MgLuPdAg in F-43m, no. 216 by DFT (r2SCAN) -> atomic volume 19.1 Å³ per atom
Si6CSn3Ge2 in C2 by PET-OMAD-S (machine-learned potential) -> Hill shear modulus 38.11 GPa, polycrystalline Young's modulus (Hill) 98.32 GPa, highest Γ-point phonon frequency of the simulation cell 619.7 cm⁻¹, energy relative to the composition-weighted average of Si6CGe5 and Si6CSn5 in their C2 forms 42.13 meV per atom, Poisson's ratio (Hill) 0.290, longitudinal sound speed in the polycrystalline material 5.401 km s⁻¹
HfTiPd2Cu2Al2 in P-4m2, no. 115 by PET-MAD-S 1.6 (machine-learned potential) -> B_0 146 GPa
MnCuF6 in R-3, no. 148 by DFT (r2SCAN) (remark: not the ground state) -> atomic volume 11.5 Å³ per atom
In5PBi2Sb2 in R3m, no. 160 by MACE-MPA-0 (machine-learned potential) -> atomic volume 35.2 Å³ per atom
GaBrI2 in C2/m, no. 12, at 3 GPa by rVV10 -> calculated band gap E_g 1.74 eV
Mg2CdHgS3Se in Pm by DFT (r2SCAN) -> harmonic mean of the directional hole effective masses 0.486 m0
SrMgAu2Sn2 in P-3m1, no. 164 by HSEsol+SOC -> electronic density of states near the Fermi level (within about 0.2 eV) 0.278 states/eV per atom
ScCuNiSn in F-43m, no. 216, on the lattice of ScPtNiSn by DFT (r2SCAN) -> ⟨d_NN⟩ 2.775 Å, average of the 8 shortest interatomic distances from the Cu site 2.775 Å
TaRh2Al in Fm-3m by SCAN -> calculated band gap E_g 0.00 eV
InAlBSb3 in Pmn21, no. 31 by optB88-vdW (remark: doubtful: it includes the strain energy of another functional's geometry) -> formation energy from the elements 0.15 eV per atom
chalcopyrite silver indium telluride, -0.8% biaxial strain in the (100) plane by DFT (r2SCAN) -> energy relative to the unstrained structure 0.559 meV per atom, ⟨σ_∥⟩ (tension positive) -0.333 GPa
TiRhAl2 in P4/mmm, no. 123 by DFT (r2SCAN) -> calculated density 5.783 g/cc, ⟨d_NN⟩ 2.627 Å, a 2.926 Å, unit-cell parameter c 6.866 Å, average of the 12 shortest interatomic distances from the Rh site 2.683 Å
TiSiC2 in P63mc, no. 186 by DFT (PBEsol) -> B_0 187 GPa
yttrium nickelate (YNiO3) in R-3c, no. 167 by PBEsol+SOC -> electronic density of states near the Fermi level (within about 0.2 eV) 0.399 states/eV per atom
Mg3HfZr2N6 in C2/m, no. 12 by MACE-MPA-0 (machine-learned potential) -> B_0 164 GPa
TiTaNbAl5 in P4/mmm, no. 123 by hybrid DFT (HSE06) -> formation energy from the elements -0.40 eV per atom
Pd2CuSn4 in R-3m, no. 166, +5.4% shear strain between [0001] and [1-100] by hybrid DFT (HSE06) -> calculated band gap E_g 0.00 eV
HgZnS2 in Pmn21 by DFT (PBEsol) -> calculated band gap E_g 0.46 eV
L1₂-ordered Pt3Ag, +0.8% biaxial strain in the (001) plane by hybrid DFT (HSE06) -> avg. Fermi velocity v_F 5.482 10⁵ m/s, energy relative to the unstrained structure 0.935 meV per atom, ⟨σ_∥⟩ (tension positive) 1.218 GPa
hafnium(IV) nitride (Hf3N4) in Pnma, no. 62 by DFT (r2SCAN) -> calculated band gap E_g 1.37 eV [experiment: Hf3N4 (cubic (c-Hf3N4), I-43d): band gap = 1.8 eV]
Ga2AsSb in I-42d, no. 122 by MACE-MPA-0 (machine-learned potential) -> highest Γ-point phonon frequency of the simulation cell 230.1 cm⁻¹
Na2AcLuSe4 in P2/m, no. 10 by optB86b-vdW -> harmonic mean of the directional hole effective masses 0.493 m0
GaAl3N4 in P-4m2, no. 115, +1% biaxial strain in the (100) plane by DFT (PBEsol) -> lowest ω_opt(Γ) (< 0 if imaginary) 179.7 cm⁻¹, mean κ_lat (T = 300 K) 105.3 W m-1 K-1, lattice thermal conductivity κ_⊥ (normal to c) at 300 K 126.7 W m-1 K-1, c-axis κ_lat at 300 K 62.69 W m-1 K-1, isotopically pure lattice thermal conductivity κ_pure at 300 K, averaged over x, y and z 108.8 W m-1 K-1